(10-17)-oriented rhombohedral Ba2 Br1 Cu1 O2 surface (R-3m, no. 166) | r2SCAN+rVV10 | specific surface energy: 0.55 J m-2
tetragonal tantalum niobium silicide (TaNb₂Si₂) (P4/mbm, no. 127), (221) slab | r2SCAN meta-GGA | specific surface energy: 2.24 J m-2
(100)-oriented tetragonal Li1 N2 P1 surface (I-42d, no. 122) | r2SCAN+rVV10 | specific surface energy: 2.55 J m-2
LiMgCuAl (F-43m), (331) surface | DFT (PBEsol) | specific surface energy: 1.10 J m-2